Simulation summary

With r2SCAN+rVV10//rev-vdW-DF2, we obtain for the surface step NH3* + O* → NH2* + OH* on the (10-11) face of ruthenium (remark: the same calculation in rev-vdW-DF2 missed its lab check) an activation barrier with respect to the separately adsorbed reactants of 0.97 eV.